the reaction cyclo[CCHCHCHCHCH]* → cyclo[CCCHCHCHCH]* + H* on Mo(110) by optB88-vdW//rev-vdW-DF2 (remark: the same calculation in rev-vdW-DF2 missed its lab check) => activation barrier from the adsorbed reactant 0.90 eV
the reaction COOH* → CO* + OH* on Ru(0001) by rev-vdW-DF2 (remark: this method missed its lab check) => activation barrier from the adsorbed reactant 0.45 eV
the reaction Al(CH3)F* → Al(CH3)* + F* on Rh(211) by optB88-vdW//rev-vdW-DF2 (remark: the same calculation in rev-vdW-DF2 missed its lab check) => activation barrier from the adsorbed reactant 0.73 eV